Calculations on Cu3Ni4Co (P2/m) with DFT (r2SCAN) yield a net spin moment of 0.5 Bohr magnetons per atom.